Calculated properties

- LiK2BiBr6 (space group #148), at the lattice parameters of LiK2BiCl6: HSE06 calculated direct gap Eg,dir 4.394 eV
- TaW3 (space group #10): r²SCAN+D3(BJ)-ATM formation energy from the elements -0.08 eV/atom
- Ga3AlP2As2 (space group #156), +2.4% uniaxial deformation along [1-100], cell otherwise fixed: HSE06 calculated direct gap Eg,dir 1.607 eV
- BeCu2GeSe4 (space group #121): SOGGA formation energy from the elements -0.31 eV/atom
- Sc5Ni3 (space group P4/mmm): HSEsol+SOC calculated band gap 0.00 eV
- CoGe2Al6 (space group P-62m): SevenNet-0 (machine-learned potential) C11 100.2 GPa, C12 80.16 GPa, C13 52.16 GPa, C33 83.51 GPa, C44 -13.89 GPa
- Mg2HgZn5Se8 (space group #156): PBEsol K0 57 GPa
- SrV2PdO8 (space group P-3): AM05 directionally averaged hole effective mass (harmonic mean) 3.114 m_e
- CaMg5Ge2O2 (space group #44): r2SCAN formation energy from the elements -1.26 eV/atom
- TaNbMn2 (space group P4/mmm): PBEsol formation energy from the elements -0.22 eV/atom
- Ga3AlN2Sb2 (space group #25): PBEsol min. optical phonon freq. at Γ (imag. as negative) 38.14 cm^-1
- BaSrNBr (space group #160): DSH calculated direct gap Eg,dir 3.367 eV